According to r2SCAN + spin-orbit coupling, KC6O3NH2Cl2 (space group P-1) has a undoped Seebeck coefficient with scattering by density of states (900 K) of 852 μV/K.

At the HSE06 + spin-orbit coupling level, sulvanite Cu3NbTe4 (space group P-43m) shows a undoped Seebeck coefficient with scattering by density of states (900 K) of 709 μV/K.

According to r2SCAN + spin-orbit coupling, MgIn2GeN4 (space group I-42m) (remark: The undoped crystal's own electrons and holes change the coefficient by 10 μV/K or more up to 10¹⁸ per cm³ at 900 K, and the second set's often at heavier doping and lower temperature too. Those values hang on the gap, and on giving electrons and holes the same relaxation time. r2SCAN usually makes a gap too narrow. HSE06 gives these bands a gap of 1.94 eV) has a undoped Seebeck coefficient with scattering by density of states (900 K) of -647 μV/K.

According to r2SCAN + spin-orbit coupling, CuAl3As2Se2 (space group P-4m2) (remark: The undoped crystal's own electrons and holes change the coefficient by 10 μV/K or more up to 10¹⁸ per cm³ at 900 K, and the second set's often at heavier doping and lower temperature too. Those values hang on the gap, and on giving electrons and holes the same relaxation time. r2SCAN usually makes a gap too narrow. HSE06 gives these bands a gap of 1.97 eV) has a undoped Seebeck coefficient with scattering by density of states (900 K) of -744 μV/K.

According to HSE06 + spin-orbit coupling, ordered Mg0.125Cd0.875Te (space group F-43m) has a undoped Seebeck coefficient with scattering by density of states (900 K) of -820 μV/K.

According to r2SCAN + spin-orbit coupling, LiAlGe (space group F-43m) (remark: The undoped crystal's own electrons and holes change the coefficient by 10 μV/K or more up to 10¹⁸ per cm³ at 300 K, up to 10¹⁹ at 600 K and up to 10²⁰ at 900 K, and the second set's often at heavier doping and lower temperature too. Those values hang on the gap, and on giving electrons and holes the same relaxation time. r2SCAN usually makes a gap too narrow. HSE06 gives these bands a gap of 0.35 eV) has a undoped Seebeck coefficient with scattering by density of states (300 K) of 42 μV/K, a undoped Seebeck coefficient with scattering by density of states (600 K) of -28 μV/K and a undoped Seebeck coefficient with scattering by density of states (900 K) of -37 μV/K.

According to r2SCAN + spin-orbit coupling, BaRu2Ge2 (space group Fddd) (remark: The undoped crystal's own electrons and holes change the coefficient by 10 μV/K or more up to 10²¹ per cm³ at 300 K, up to 10²¹ at 600 K and up to 10²¹ at 900 K, and the second set's often at heavier doping and lower temperature too. Those values hang on the overlap, and on giving electrons and holes the same relaxation time. HSE06 gives these bands no gap) has a undoped Seebeck coefficient with scattering by density of states (300 K) of -5 μV/K, a undoped Seebeck coefficient with scattering by density of states (600 K) of -9 μV/K and a undoped Seebeck coefficient with scattering by density of states (900 K) of -6 μV/K.

At the r2SCAN + spin-orbit coupling level, Cd4ZnO5 (space group I4) (remark: The undoped crystal's own electrons and holes change the coefficient by 10 μV/K or more up to 10¹⁹ per cm³ at 300 K, up to 10²⁰ at 600 K and up to 10²⁰ at 900 K, and the second set's often at heavier doping and lower temperature too. Those values, of which some even have their sign reversed, hang on the gap, and on giving electrons and holes the same relaxation time. r2SCAN usually makes a gap too narrow. HSE06 gives these bands a gap of 1.05 eV) shows a undoped Seebeck coefficient with scattering by density of states (300 K) of -288 μV/K, a undoped Seebeck coefficient with scattering by density of states (600 K) of -138 μV/K and a undoped Seebeck coefficient with scattering by density of states (900 K) of -100 μV/K.

According to HSE06 + spin-orbit coupling, Cu2CdGeTe2Se2 (space group C2) has a undoped Seebeck coefficient with scattering by density of states (600 K) of -578 μV/K and a undoped Seebeck coefficient with scattering by density of states (900 K) of -381 μV/K.

At the r2SCAN + spin-orbit coupling level, Cs2In3 (space group I4/mmm) (remark: The undoped crystal's own electrons and holes change the coefficient by 10 μV/K or more up to 10²⁰ per cm³ at 300 K, up to 10²⁰ at 600 K and up to 10²⁰ at 900 K, and the second set's often at heavier doping and lower temperature too. Those values, of which some even have their sign reversed, hang on the gap, and on giving electrons and holes the same relaxation time. r2SCAN can close a real gap. HSE06 gives these bands a gap of 0.16 eV) shows a undoped Seebeck coefficient with scattering by density of states (300 K) of -101 μV/K, a undoped Seebeck coefficient with scattering by density of states (600 K) of -78 μV/K and a undoped Seebeck coefficient with scattering by density of states (900 K) of -65 μV/K.

At the r2SCAN + spin-orbit coupling level, pyrite-type platinum diantimonide (space group Pa-3) (remark: The undoped crystal's own electrons and holes change the coefficient by 10 μV/K or more up to 10¹⁹ per cm³ at 300 K, up to 10²⁰ at 600 K and up to 10²⁰ at 900 K, and the second set's often at heavier doping and lower temperature too. Those values hang on the gap, and on giving electrons and holes the same relaxation time. HSE06 gives these bands a gap of 0.11 eV) shows a undoped Seebeck coefficient with scattering by density of states (300 K) of -20 μV/K, a undoped Seebeck coefficient with scattering by density of states (600 K) of -5 μV/K and a undoped Seebeck coefficient with scattering by density of states (900 K) of -3 μV/K.

At the r2SCAN + spin-orbit coupling level, Ba2MgSeO6 (space group Fm-3m) shows a undoped Seebeck coefficient with scattering by density of states (900 K) of -807 μV/K.

At the r2SCAN + spin-orbit coupling level, Ba2ZnHfS5 (space group Cmc21) (remark: The undoped crystal's own electrons and holes change the coefficient by 10 μV/K or more up to 10¹⁸ per cm³ at 900 K, and the second set's often at heavier doping and lower temperature too. Those values hang on the gap, and on giving electrons and holes the same relaxation time. r2SCAN usually makes a gap too narrow. HSE06 gives these bands a gap of 1.90 eV) shows a undoped Seebeck coefficient with scattering by density of states (900 K) of -738 μV/K.

At the r2SCAN + spin-orbit coupling level, Al5Sb3Te3 (space group Pmm2) (remark: The undoped crystal's own electrons and holes change the coefficient by 10 μV/K or more up to 10¹⁸ per cm³ at 900 K, and the second set's often at heavier doping and lower temperature too. Those values hang on the gap, and on giving electrons and holes the same relaxation time. r2SCAN usually makes a gap too narrow. HSE06 gives these bands a gap of 1.43 eV) shows a undoped Seebeck coefficient with scattering by density of states (600 K) of -393 μV/K and a undoped Seebeck coefficient with scattering by density of states (900 K) of -155 μV/K.

According to r2SCAN + spin-orbit coupling, CdGaSbTe (space group R3m) (remark: The undoped crystal's own electrons and holes change the coefficient by 10 μV/K or more up to 10¹⁸ per cm³ at 300 K, up to 10¹⁹ at 600 K and up to 10¹⁹ at 900 K, and the second set's often at heavier doping and lower temperature too. Those values, of which some even have their sign reversed, hang on the gap, and on giving electrons and holes the same relaxation time. r2SCAN usually makes a gap too narrow. HSE06 gives these bands a gap of 0.41 eV) has a undoped Seebeck coefficient with scattering by density of states (300 K) of -192 μV/K, a undoped Seebeck coefficient with scattering by density of states (600 K) of -101 μV/K and a undoped Seebeck coefficient with scattering by density of states (900 K) of -74 μV/K.

According to HSE06 + spin-orbit coupling, ScSb3S6 (space group P21/m) has a undoped Seebeck coefficient with scattering by density of states (900 K) of -322 μV/K.